Computed values

At the HSE06 level, GeSi$_2$ (No. 164) (at 0.5 gigapascals) shows a calculated minimum direct band gap of 1.971 eV.